| Compound | Case | Theory | Remark | Net s spin on the atom (in its PAW sphere) [electrons] | Net p spin on the atom (in its PAW sphere) [electrons] | Net d spin on the atom (in its PAW sphere) [electrons] |
|---|---|---|---|---|---|---|
| low-density non-crystalline InGaZnO4 (mass density 4.75 g/cm³) | In atom (neighbours O at 2.09, 2.10, 2.12 and 2.40 Å; nearest metal Ga at 3.17 Å; 2.31 Å from the defect) with the most spin in its sphere at an O vacancy (charge +1; the missing O was bonded to 3 In; nearest metals In at 2.2 Å, In at 2.3 Å, In at 3.0 Å, Zn at 3.2 Å and In at 3.7 Å) | DFT-r2SCAN | a learned potential made the glass; this form is never the stable one in HSE06 | 0.064 | 0.029 | 0.007 |